First-principles data

| formula | space group | theory | MLIP-predicted thermal pressure coefficient αK_T at 300 K [MPa/K] |
|---|---|---|---|
| CuAu-type MgIn | - | PET-OMAD | 3.54 |
| HfZr2 | P6/mmm | PET-OMAD | 2.58 |